First-principles data

Compound & Case & Functional & Remark & Result \\
\hline
single H adatom on bare CoSi2(111), ending in a Si-Co-Si trilayer & - & RPBE & not checked against measurements & adsorption energy from the free atom (negative if bound) -2.652 eV \\
gallium zinc oxide (amorphous, 2 Ga per 1 Zn) & O atom (bonded to 3 Ga; 3.64 Å from the defect) at an O vacancy (charge 0; the missing O was bonded to 3 Ga; nearest metals Ga at 1.5 Å, Ga at 1.9 Å, Ga at 2.2 Å, Ga at 3.1 Å and Zn at 3.4 Å) & r²SCAN & not checked against measurements; a learned potential made the glass; includes a lasting rearrangement of the glass; with the core hole its sign may differ & initial-state O 1s binding-energy shift (relative to its element's mean in the defect-free film) 0.49 eV; initial-state O 1s binding-energy shift (relative to the same atom without the defect) -0.33 eV \\
Ta(CH3O)5(NH)/ε-TaN(10-11) (N-terminated surface) & - & r2SCAN+rVV10//rev-vdW-DF2 & the same calculation in rev-vdW-DF2 missed its lab check & formation energy (against Ta(s), CH4(g), H2O(g), NH3(g) and H2(g)) -3.53 eV \\
SiH2CH3 adsorbed on Co/Si-terminated CoSi(100) precovered with 8.5 Cl per nm² & 1.17 nm² cell & rev-vdW-DF2 & the surface itself rearranges; the layer rearranges into a higher form than its reference, and a lower one may exist & shortest bond from adsorbate Si to surface Co 2.31 Å; shortest bond from adsorbate Si to surface Si 2.77 Å; shortest bond from adsorbate H to surface Co 1.57 Å; longest C-H bond length within the adsorbate 1.10 Å; C-Si bond length within the adsorbate 1.89 Å; longest Si-H bond length within the adsorbate 1.70 Å \\